- amorphous SiO2 with 4.1 OH per nm², reaction O-[C4H12NSi]* + Hf(MeCp)2Me2 → O-Hf(MeCp)2Me* + [C4H12NSi]Me (Hf(MeCp)2Me2 = dimethylbis(methylcyclopentadienyl)hafnium) at a full inhibitor layer of bis(dimethylamino)dimethylsilane (bound by SiMe2(NMe2)2 + H* → SiC4H12N* + C2H7N; 2.1 per nm²), less one molecule per cell,, 1.45 nm² cell, gas at 10 Pa: transition-state theory on ωB97M-V//r²SCAN+rVV10 (remark: not checked against measurements; a higher saddle may lie on the way; from a constrained structure, not a true saddle; one patch of a glass that a learned potential made; the reference layer relaxed to a lower form; the slab has a lower form; the true top may be higher; with estimated vibrations) log10(k/s⁻¹) from the adsorbed state at 250 °C -16.1
- amorphous Si3N4 film surface with NH2 and NH site densities of 4.3 and 4.3 nm⁻², respectively, reaction Ru(PhEt)(Et-chd) → Ru(PhEt)* + Et-chd (Ru(PhEt)(Et-chd) = (1-ethyl-1,4-cyclohexadiene)(ethylbenzene)ruthenium) at a full inhibitor layer of acetic acid (bound by AcOH + NH2* → C2H3O2* + NH3; 4.3 per nm²), 10 Pa gas pressure, 1.16 nm² cell: transition-state theory on optB88-vdW//r²SCAN+rVV10 (remark: not checked against measurements; crowded by its periodic images; from a constrained structure, not a true saddle; its edge-sharing tetrahedra may be unusually reactive; one patch of a glass that a learned potential made; the products lie above the transition state; the slab has a lower form; with estimated vibrations) log10(k/s⁻¹) from the adsorbed state at 250 °C -10.5